We ran GAM on K2NiPbO4 (P2/m) (spin-restricted) (remark: doubtful: it includes the strain energy of another functional's geometry) and found that its energy relative to the ferromagnetic start is 787.6 meV per Ni atom.
We ran MS1 on Ni7Zn3 (C2/m) (spins antiparallel between neighbouring (010) planes) (remark: doubtful: it includes the strain energy of another functional's geometry) and found that its energy relative to the ferromagnetic start is 11.69 meV per Ni atom.